Simulation summary

With r²SCAN+U, we obtain for Mg2V3O8 (space group #186) a total magnetic moment per atom of 0.2 μB per atom.

Calculations on Li3Ce2YSe6 (space group #12) with r²SCAN yield a total magnetic moment per atom of 0.0 μB per atom.

With r²SCAN+U, we obtain for Rb2AgCoO4 (space group #38) a total magnetic moment per atom of 0.0 μB per atom.

Calculations on Ti3TaSn2 (space group #164) with r²SCAN yield a total magnetic moment per atom of 0.0 μB per atom.